Simulation summary

Si₃₂P₄O₇₄ supercell representing PSG with Si/P = 8, one NH3 molecule, diffusion bottleneck of a single cell, in an Si7O7 ring, centered 2.44 Å from the closest atom of the guest-free glass, closest contact d(H–O) = 2.03 Å / PBE0-D3(BJ) on r2SCAN+rVV10 geometries (remark: not checked against measurements; the glass is a bond-switching model) / barrier to permeation (highest point of the easiest path through the glass, relative to the free gas) 0.17 eV / barrier to diffusion (highest point of the easiest path through the glass, relative to the lowest site) 0.95 eV